AlN (wurtzite), In content 12.5% and La content 12.5% of cation sites, σ = 0, monodomain, single SQS configuration, Al<sub>36</sub>In<sub>6</sub>La<sub>6</sub>N<sub>48</sub>; DFT-PBEsol (remark: the same calculation in r2SCAN+rVV10 missed its lab check); piezoelectric constant d33 9.0 pm/V; piezoelectric constant d31 -4.0 pm/V; piezoelectric constant d15 -7.4 pm/V; piezoelectric constant d33,f of a clamped film (along c) 5.90 pm/V
a-Si<sub>3</sub>N<sub>4</sub> slab terminated by NH<sub>2</sub> (4.3 nm⁻²) and NH (4.3 nm⁻²), reaction N-H* + MoO2Cl2 → N-MoO2Cl* + HCl at a full inhibitor layer of butyltrihydroxysilane (bound by Si(nBu)(OH)3 + NH2* → SiC4H11O3* + NH3; 3.4 per nm²), cell footprint 1.16 nm², gas pressure set to 10 Pa; transition-state theory on optB88-vdW//r2SCAN+rVV10 (remark: not checked against measurements; an unconfirmed saddle; its edge-sharing tetrahedra may be unusually reactive; one patch of a glass that a learned potential made; the slab has a lower form; with estimated vibrations); log10 of the rate constant of the reaction from the adsorbed state in s⁻¹ (400 °C) -3.8
a 5-atom Ru cluster on Co(0001), unreacted with the surface; r2SCAN+rVV10 (remark: this method missed its lab check); energy of the heaped or upright form less the flat-lying form 1.07 eV
Y-doped wurtzite GaN with Y on 16.7% of cation sites, (0001) film, +3% biaxial strain, one Ga<sub>40</sub>Y<sub>8</sub>N<sub>48</sub> SQS, single-domain; DFT (LDA) (remark: not checked against measurements); elastic constant C11 257 GPa; elastic constant C12 106 GPa; elastic constant C13 102 GPa; elastic constant C33 246 GPa; elastic constant C44 85 GPa
amorphous phase of InGaZnO<sub>4</sub> (3 K/ps quench), O atom (bonded to 1 In and 2 Ga; 2.60 Å from the defect) at interstitial H (charge -1; as a hydroxyl; nearest metals Ga at 2.4 Å, In at 2.6 Å, Ga at 2.7 Å, Ga at 2.9 Å and Zn at 3.1 Å); LAK on r2SCAN geometries (remark: such values missed their lab check; a learned potential made the glass; metals trap two of the electrons, and in HSE06 such forms are almost never as stable as charge +1); quadrupole coupling C_Q of ¹⁷O 4.04 MHz
surface reaction SiClF* → SiF* + Cl* on the Si-terminated MnP-type RhSi(011) surface (axes b < a < c); RPBE//rev-vdW-DF2 (remark: not checked against measurements); reaction energy (each species adsorbed separately) -0.17 eV
diniobium nitride (P-31m), Ag solute, element-rich limits at μ<sub>i</sub> = μ<sub>i</sub>(pure element) or where a vacancy formation energy reaches zero, other compounds neglected; optB86b-vdW on r2SCAN geometries (remark: the same calculation in r2SCAN missed its lab check); equilibrium activation energy of diffusion by Nb vacancies, from its most stable site (Nb-rich) 6.05 eV; equilibrium activation energy of diffusion by Nb vacancies, from its most stable site (N-rich) 4.47 eV
bixbyite indium oxide (Ia-3), indium monovacancy, In site with 6 O ligands, mean bond length 2.19 Å, net spin moment 2 μB when the charge is +1 and 1 μB when it is 0; HISS (remark: the same atoms are lower as another defect; the host also self-traps holes; such barriers missed their lab check, and real ones can be far lower); Marcus capture barrier (hole capture at charge 0) 0.00 eV
heavily antimony-doped 3C-SiC (F-43m) with 1.56% carbon-site substitution (7.6×10²⁰ cm⁻³), periodically doped with neutral impurities, r2SCAN cell parameters from before doping, excluding SOC; TASK on r2SCAN geometries (remark: not checked against measurements); band velocity relative to the undoped band's (corrected for the array's band folding, at the Fermi surface) 1.01; spectral weight kept by the unfolded band (at the Fermi surface) 82 %; share of the band on Sb (at the Fermi surface) 3.5 %; share of the band on the replaced atom before doping (at the Fermi surface) 0.4 %
non-crystalline RuO<sub>2</sub> skin on Ru(0001) carrying 3.8 OH groups per nm² (native oxide of ruthenium, modelled), MoCl5 adsorbed on a full inhibitor layer of (dimethylamino)trimethylsilane (bound by SiMe3(NMe2) + H* → SiC3H9* + C2H7N; 2.5 per nm²), 1.57 nm² periodic slab model; r2SCAN+rVV10 (remark: not checked against measurements; one patch of a glass that a learned potential made); molecular adsorption energy (negative if bound) -0.71 eV
5-layer stack of MoS2 in AbA CaC BcB CbC BcB stacking, stacking sequence read from the bottom up, capital letters denote anions; rev-vdW-DF2 with spin-orbit coupling (remark: not checked against measurements); valence band maximum relative to the vacuum above (at Γ) -5.493 eV; share of the valence band maximum on layer 1 from the bottom 18 %; share of the valence band maximum on layer 2 from the bottom 46 %; share of the valence band maximum on layer 3 from the bottom 27 %; share of the valence band maximum on layer 4 from the bottom 8 %; share of the valence band maximum on layer 5 from the bottom 1 %
AuAl2 (Fm-3m), interstitial F, another low site, F next to 2 Al, 1.50 Å from the nearest ideal Al site; r2SCAN+rVV10 on rescaled r2SCAN geometries (remark: not checked against measurements); relative energy (above r2SCAN's most stable site, which has F next to 2 Al; without zero-point energy) 0.08 eV
gaseous CH2CH2P(O)(OH)2; ωB97M-V//ωB97X-D3(BJ) (remark: not checked against measurements); adiabatic ionization energy (the cation is rearranged) 7.52 eV
anatase TiO2 with 1 Ca for Ti and 1 O vacancy in 12 formula units, lowest arrangement found, stress-free, space group Cm, the ideal anatase cell's axes a ≤ b; PBEsol on r2SCAN+rVV10 geometries (remark: not checked against measurements); mean Born effective charge of O along a -2.89 e; mean Born effective charge of O along b -3.07 e; mean Born effective charge of O along c -2.76 e
clean (010) face of orthorhombic NiSi (Pnma, shortest axis b), N atom (bonded to O and Co, and to Si and Ni of the surface) of intact adsorbed Co(CO)3(NO), adsorbed at an areal density of 0.89/nm²; RPBE ΔSCF on r2SCAN+rVV10 geometries (remark: its lab check passed, but had no case like this; the thin slab distorts; the surface is metastable, as it has a lower form; partly dissociated, with a bond stretched by over 18%; a bond of the surface opens); core-level N 1s binding energy (from the Fermi level, calibrated to one measured line) 398.62 eV
aqueous cleavage of the Ga-O bond of Ga(OH)2(H2O)-OZn(OH)(H2O)2 (a cluster model of an oxide of In, Ga, Zn or Sn, such as IGZO or ITO) by H2O2 (keeping its O-O bond), with 3 extra explicit water molecules and 1 M etchant, route where the new group first attaches to the metal; PBE0-D3(BJ)/SMD//B3LYP-D4 (remark: this method missed its lab check; includes the metal's uptake of water; the metal may hold too few waters; forms with a further bridge, which can be much lower, were left out); Gibbs energy of the reactant complex relative to the separated reactants (25 °C) -10.7 kJ/mol; Gibbs energy of the first transition state relative to the separated reactants (Ga-O forms and H transfer, 25 °C) 28.7 kJ/mol; Gibbs energy of the intermediate relative to the separated reactants (with the bond whole and a new group other than water on the metal, 25 °C) -0.6 kJ/mol; Gibbs energy of the second transition state relative to the separated reactants (Ga-O breaks, 25 °C) 44.3 kJ/mol; Gibbs energy of the product complex relative to the separated reactants (25 °C) 0.4 kJ/mol
the gas-phase ligand exchange MoF6 + SiH2Cl2 → MoClF5 + SiH2ClF; CCSD(T)//ωB97X-D3(BJ) (remark: not checked against measurements); reaction enthalpy at 298 K -22.1 kJ/mol
Zr(NEtMe)4 adsorbed on α-cristobalite SiO2(101) with 4.9 Si-CH3 per nm², undissociated, 0.61 molecules/nm²; r2SCAN+rVV10; net Bader charge on the adsorbate 0.01 e; vacuum level shift on adsorption 0.08 eV
the gas-phase dissociative ionization e⁻ + SnClBr2 → SnClBr⁺ + Br + 2 e⁻; PBE0-D3(BJ)//ωB97X-D3(BJ) (remark: not checked against measurements); thermochemical threshold energy at 0 K 11.09 eV
W(110), with half a layer of O in threefold hollows (2×1), recoil ejection of O from the surface, single trajectory, topmost O bonded to 3 W atoms of the slab and given 7.778 eV of kinetic energy along the outward normal, 1.13 nm² supercell, T = 0 K; r2SCAN molecular dynamics; greatest force pulling the O back 5.63 eV/Å; rise of the O at the greatest force 0.71 Å; angle of its flight from the normal (as the O comes clear) 12 degrees; kinetic energy of its lateral motion (as the O comes clear) 0.02 eV; kinetic energy of the slab (as the O comes clear) 0.17 eV; largest displacement in the slab (as the O comes clear) 0.13 Å
the reaction AlH2Cl* → AlHCl* + H* on Mo(110); optB88-vdW//rev-vdW-DF2 (remark: the same calculation in rev-vdW-DF2 missed its lab check); activation barrier from the adsorbed reactant 0.04 eV; energy of the transition state relative to the gas-phase reactant -2.97 eV
amorphous multicomponent oxide with In, Ga and Zn cations in a mole ratio of 3:1:2, O atom (bonded to 2 In and 1 Ga; 3.18 Å from the defect) at an O vacancy (charge +2; the missing O was bonded to 2 In and 1 Ga; nearest metals In at 2.3 Å, In at 2.4 Å, Ga at 2.6 Å, Zn at 3.4 Å and Ga at 3.5 Å); LAK on r2SCAN geometries (remark: such values missed their lab check; a learned potential made the glass); quadrupole coupling C_Q of ¹⁷O 4.65 MHz
amorphous multicomponent oxide with In, Ga and Zn cations in a mole ratio of 1:4:1, Ga atom (neighbours O at 1.86, 1.88, 1.88, 2.10 and 2.12 Å; nearest metal Ga at 2.88 Å; 5.93 Å from the defect) at an O vacancy holding one H (charge 0; as H on metal; the missing O was bonded to 2 Ga; nearest metals Ga at 1.8 Å, Ga at 2.5 Å, Zn at 2.7 Å, Ga at 2.8 Å and Zn at 3.0 Å); LAK on r2SCAN geometries (remark: not checked against measurements; a learned potential made the glass; the isotropic part lacks core polarization; this form is never the stable one in HSE06); isotropic ⁶⁹Ga hyperfine coupling 68.0 MHz; principal ⁶⁹Ga hyperfine value (smallest in size) 65.3 MHz; principal ⁶⁹Ga hyperfine value (middle in size) 65.5 MHz; principal ⁶⁹Ga hyperfine value (largest in size) 73.4 MHz
B3 aluminum arsenide, interstitial hydrogen, charge -1, atom: Al with 1 H at 1.86 Å and 4 As at 2.44 to 2.70 Å, 1.9 Å from the defect; HSE06 ΔSCF on r2SCAN geometries (remark: such values missed their lab check, which had only other elements); core-level Al 2p binding-energy shift (relative to the perfect crystal) -0.43 eV
crystalline InAs (F-43m) containing 6.25 Si_As impurities per hundred As sites (1.1×10²¹ cm⁻³), non-SOC calculation, ordered array of charge-neutral dopants, undoped r2SCAN+rVV10 cell parameters; HSE06 on r2SCAN geometries (remark: this method missed its lab check); theoretical change in the band gap (undoped host with as many holes in jellium) -0.011 eV; rise of the absorption edge (undoped host with as many holes in jellium) 0.585 eV; optical effective mass (undoped host with as many holes in jellium) 0.478 m_e; unscreened plasma energy (undoped host with as many holes in jellium) 1.79 eV
IrO(CH<sub>2</sub>CHCHCH<sub>2</sub>)* → Ir(CH<sub>2</sub>CHCHCH<sub>2</sub>)* + O* on Ir(211); RPBE//rev-vdW-DF2 (remark: this method puts whole depositions too far uphill); reaction energy (each species adsorbed separately) -0.74 eV
gaseous Ru(PhEt)(dmbd)⁻, doublet, anion of: (2,3-dimethylbutadiene)(ethylbenzene)ruthenium; ωB97X-D3(BJ) (remark: the ion is at best metastable); Hirshfeld charge on the Ru atom 0.35 e; Hirshfeld charge on the ethylbenzene ligand -0.67 e; Hirshfeld charge on the 2,3-dimethylbutadiene ligand -0.68 e; Hirshfeld spin population on the Ru atom 0.14; Hirshfeld spin population on the ethylbenzene ligand 0.79; Hirshfeld spin population on the 2,3-dimethylbutadiene ligand 0.07
V_O–N complex near the a-HfO<sub>2</sub>/a-InGaZn<sub>4</sub>O<sub>7</sub> interface, 2.7 Å into the a-InGaZn<sub>4</sub>O<sub>7</sub> from interface 1; HISS (remark: one site in one model; a metastable level in HSE06; the glass itself may hold the carrier; includes a wider rearrangement of the stack; the same calculation in HSE06 missed its lab check); transition level above valence band of amorphous InGaZn4O7 (+2/+1) 2.83 eV
rutile TiO2 with 2 Lu for Ti and 1 O vacancy in 8 formula units, lowest arrangement found, stress-free, space group Imm2, the ideal rutile cell's axes a ≤ b; PBEsol on r2SCAN+rVV10 geometries (remark: not checked against measurements); mean Born effective charge of Ti along a 5.24 e; mean Born effective charge of Ti along b 5.24 e; mean Born effective charge of Ti along c 5.97 e; mean Born effective charge of Lu along a 4.03 e; mean Born effective charge of Lu along b 4.03 e; mean Born effective charge of Lu along c 4.69 e
Cd-doped wurtzite ZnO with Cd on 25% of cation sites, (0001) thin film under -1% biaxial strain, one quasirandom Zn<sub>36</sub>Cd<sub>12</sub>O<sub>48</sub> supercell; DFT (LDA) (remark: not checked against measurements; the gap is narrow, which makes responses unsure); electromechanical coupling kt² 7.0 %
4H-SiC (P63mc), Cl on C's site next to a vacancy of Si, 4H polytype, charge +1, spin 1, on the hexagonal site of Si and the quasi-cubic site of C, about Cs symmetry, nucleus: C with 4 Si at 1.88 to 1.89 Å, 2.96 Å from the atom with the most spin, mean of 2 alike; r2SCAN on HSE06 geometries; net spin on the atom (in its Voronoi cell) 0.032 electrons
heavily bismuth-doped 3C-SiC (F-43m) with 0.926% silicon-site substitution (4.5×10²⁰ cm⁻³), periodically doped with neutral impurities, r2SCAN cell parameters from before doping, excluding SOC; LAK on r2SCAN geometries (remark: not checked against measurements); Fermi level above the conduction band edge (undoped host with as many electrons in rigid bands) 0.295 eV; density of states at the Fermi level (undoped host with as many electrons in rigid bands) 2.4e+21 per eV per cm³